DFT results

| formula | space group | system | functional | result |
|---|---|---|---|---|
| CSe2 | P42/mnm | - | rVV10 | atomic volume 29 Å3/atom |
| Sc3Au2Zn2Ge2 | Cm, #8 | - | SevenNet-0 (machine-learned potential) | G_H 22.49 GPa; VRH Young's modulus 62.58 GPa; ν (Hill average) 0.391; polycrystalline P-wave velocity 3.928 km/s; shear sound speed (polycrystalline) 1.660 km/s; Debye temperature from elastic constants 212.4 K |
| Ni3Pd2CuSn2 | Pm, #6 | in the unit cell of Ni3Au2CuSn2 | r²SCAN | mean density of states in a window of roughly ±0.2 eV centred on E_F 0.583 states/eV per atom |
| epsilon-Au3In | - | - | r²SCAN+SOC | mean density of states in a window of roughly ±0.2 eV centred on E_F 0.304 states/eV per atom |